First-principles data

With r²SCAN+rVV10, we obtain for F substituting for Se in orthorhombic Sb2Se3 (Wyckoff 4c, CN = 3 (Sb), d_avg = 2.87 Å) a nearest-neighbor F-Sb distance (charge state +1) of 2.02 angstrom, a magnitude of the F displacement from its lattice site for defect charge +1 of 0.69 angstrom, a nearest-neighbor F-Sb distance (charge state -1) of 2.00 angstrom and a magnitude of the F displacement from its lattice site for defect charge -1 of 1.16 angstrom.